Calculations on a surface O atom (bonded to 2 H and Al; donating an H bond to Cl, donating an H bond to O; level with the adsorbate-free surface's top heavy atom) beside reacted HfCl4 (split into Cl3Hf (on O) and Cl (with no bond to the surface)) on AlN(0001) surface with 3/4 of the topmost Al atoms terminated by OH and the remaining 1/4 by H2O (1.00 nm⁻² coverage) with PBEsol ΔSCF on r2SCAN+rVV10 geometries (remark: its lab check passed, but had no case like this; the slab has an unscreened polarization field; the surface is metastable, as it has a lower form; the slab's own field lowers the top's lines by roughly 0.55 eV against the substrate's; other products may be lower) yield a core-level O 1s binding energy (from the vacuum level of the adsorbate-free surface, calibrated to one measured line) of 537.56 eV.
Calculations on the reaction Hf(NMe2)4 → C8H23HfN4* + H* (by C-H scission; Hf(NMe2)4 = tetrakis(dimethylamido)hafnium) at a full inhibitor layer of acetic acid (bound by AcOH → C2H3O* + O* + ½ H2; 3.9 per nm²) on clean molybdenum (110) surface (1.54 nm² supercell, gas pressure 10 Pa) with transition-state theory on rev-vdW-DF2//r2SCAN+rVV10 (remark: not checked against measurements; a product has no bond to the surface, and might desorb; assumes that the H is carried off; with estimated vibrations) yield a log10 of the net rate per site in s⁻¹, ignoring competing reactions (150 °C) of -8.1, a log10 of the net rate per site in s⁻¹, ignoring competing reactions (250 °C) of -7.7 and a log10 of the net rate per site in s⁻¹, ignoring competing reactions (350 °C) of -7.4.
Calculations on the gas-phase dissociative electron attachment e⁻ + As(NMe2)2 → As(NMe2)⁻ + NMe2 with ωB97M-V//ωB97X-D3(BJ) (remark: not checked against measurements) yield a thermochemical threshold energy at 0 K of 1.49 eV.
With r2SCAN-D4//ωB97X-D3(BJ), we obtain for the gas-phase dissociative electron attachment e⁻ + BMe2(NMe3) → BMe(NMe3) + CH3⁻ (remark: not checked against measurements) a thermochemical threshold energy at 0 K of 3.92 eV.
With r2SCAN + Boltzmann transport, we obtain for CaCo2Si2 (space group I4/mmm) (remark: this method missed its lab check) a phonon-limited resistivity at 295 K (along a) of 13.9 μΩ cm, a phonon-limited resistivity at 295 K (along c) of 8.27 μΩ cm and a phonon-limited resistivity at 295 K (averaged over directions) of 11.3 μΩ cm.
Calculations on the gas-phase ion-pair formation e⁻ + SiMe3F → SiMe3⁺ + F⁻ + e⁻ with CCSD(T)//ωB97X-D3(BJ) (remark: not checked against measurements) yield a thermochemical threshold energy at 0 K of 9.81 eV.
With optB88-vdW//rev-vdW-DF2, we obtain for the surface reaction SiCl3CH2CHCH2_ads → SiCl2CH2CHCH2_ads + Cl_ads on NiSi(111), Ni/Si termination (remark: not checked against measurements) a reaction energy (each species adsorbed separately) of -1.12 eV.
Calculations on H interstitial defect in amorphous InGaZnO4, cooling rate = 270 K/ps (averaged across sites) with r2SCAN (remark: a learned potential made the glass; not checked against measurements; the RPA puts such levels lower in energy; some of its traps are shallow in r2SCAN, and may ionise in a larger cell) yield a transition level below conduction band (+1/-1) of -0.73 eV and a transition level below conduction band (+1/-1, after any downhill hop at each charge) of -0.72 eV.